Simulation summary

gaseous CaS, name: calcium monosulfide by ωB97X-D3(BJ) → r(Ca-S) 2.284 Å